First-principles data

SnZn2Zr2 (space group Immm) by DFT (r2SCAN) => ΔEf -0.4 eV atom⁻¹